formula & symmetry & functional & cell volume per atom [Å³ per atom] \\
\hline
ThMn6Sn6 & Immm & r2SCAN+rVV10 & 19.7 \\
Cr$_{3}$N$_{2}$H & R$\bar{3}$m, rhombohedral & PBE & 7.7 \\
Os$_{2}$LuGe$_{2}$ & I4/mmm, tetragonal & r²SCAN & 17.4 \\
CoBa$_{2}$F$_{6}$ & I4/mmm, tetragonal & r2SCAN+U & 15.1 \\
MgPb$_{2}$BaLiF$_{9}$ & Cm, monoclinic & HSE06 & 14.3 \\
LuBa$_{3}$S$_{4}$Cl & I4/mcm, tetragonal & r²SCAN & 29.2 \\
BeNa$_{2}$K$_{2}$P$_{2}$ & R$\bar{3}$m, rhombohedral & HSEsol & 27.4 \\
Li2NiAlO4 & C2/c & r2SCAN+U & 8.1 \\